DFT results

Within r2SCAN, orthorhombic Gd2Si2O7 (Pnma) is found to have an energy of formation of -3.44 eV/atom.
Within r2SCAN, ordered Mg0.25Hg0.75S (P-43m) is found to have a density of 6.24 g/cm³, an energy above competing phases of 39 meV/atom and a cohesive energy of 2.41 eV/atom.
Hf2Ti3Ga4 (P21/c) was studied in r2SCAN, where its bulk modulus equals 129 GPa.
the CoIr2(015) surface (Immm) was studied in r2SCAN, where its surface energy equals 2.47 J/m2.
Y10Pb3Sn3 (P-62m) was studied in r2SCAN, where its volume equals 29.0 Å³/atom.
Within r2SCAN, the Zr4N(221) surface (Cmce) is found to have a work function of 3.72 eV.
Ni4Al (I4/m) was studied in r2SCAN, where its volume equals 10.9 Å³/atom.
Within r2SCAN, the (30-31) surface of delta-MoN (P63mc) is found to have a surface energy of 2.47 J/m2.
Hf3AlN (Cmcm) was studied in r2SCAN, where its calculated band gap equals 0.00 eV.
Within r2SCAN, CaPd3 (Pm-3m) is found to have a net moment of 0.00 μB/atom.
Within r2SCAN+rVV10, Gd5N (C2/m) is found to have a bulk modulus of 48 GPa.
Within PBEsol, the LiMgPtAl(210) surface (F-43m) is found to have a work function of 3.34 eV.
Within r2SCAN, the (100) surface of orthorhombic MgSiN2 (Pna21) is found to have a semilocal electron affinity of 0.90 eV and a semilocal ionisation energy of 5.68 eV.
BiSnO2Cl (Cmcm) was studied in r2SCAN+rVV10, where its net moment equals 0.00 μB/atom.
The (213) surface of BeSnP2 (I-42d) was studied in r2SCAN+rVV10 (remark: may be polar), where its surface energy equals 1.24 J/m2.
La5Pb2Sb (Pbam) was studied in r2SCAN+rVV10, where its volume equals 34.8 Å³/atom.
Zr5SnSb3 (P63/mcm) was studied in r2SCAN, where its volume equals 22.1 Å³/atom.
the Fe5Ni7(112) surface (P4/mmm) was studied in r2SCAN, where its surface energy equals 2.48 J/m2.
Within HSE06, Sb4Te3Se3 (Cm) is found to have a calculated least direct gap of 0.23 eV and a calculated band gap with spin-orbit coupling of 0.06 eV. As measured, Sb2Se1.5Te1.5 (alloy) has an optical gap of 0.09 eV (optical properties).
Within r2SCAN, ordered HgSe0.2S0.8 (R3m) is found to have a bulk modulus of 56 GPa.
Within r2SCAN, the MnFeAl4(110) surface (P4/mmm) is found to have a work function of 4.35 eV.
Dy2Pt3Si5 (Ibam) was studied in r2SCAN, where its bulk modulus equals 159 GPa.
LiSn3Te4 (I4/mmm) was studied in r2SCAN+rVV10, where its net moment equals 0.00 μB/atom.
Sc3GaC3 (Pmma) was studied in r2SCAN+rVV10, where its surface energy of the lowest termination of the easiest face equals 1.36 J/m² and its work function of the lowest termination of the easiest face equals 3.28 eV.
Within a fit to the RPA's screening (on r2SCAN's bands), C4S2F12 (P21/c) is found to have an inverse range of the screening of 1.41 Å⁻¹.
the Y3Cu2Al7(01-18) surface (R-3m) was studied in r2SCAN, where its surface energy equals 1.51 J/m2.
ThIr3 (R-3m) was studied in r2SCAN, where its net moment equals 0.00 μB/atom.
Mn2SiS4 olivine was studied in r2SCAN, where its energy of formation equals -0.97 eV/atom.
KPd2Sb (Pnma) was studied in r2SCAN, where its net moment equals 0.00 μB/atom.
Within r2SCAN, Ba2CaTeO6 (Fm-3m) is found to have a shear modulus of 72 GPa and a Young's modulus of 179 GPa.
Within r2SCAN, Zr21Ta14C35O (R3) (no spin) is found to have an energy of formation of -0.90 eV/atom.
Within r2SCAN, the CaPtAl6(201) surface (P4/mmm) is found to have a surface energy of 1.21 J/m2.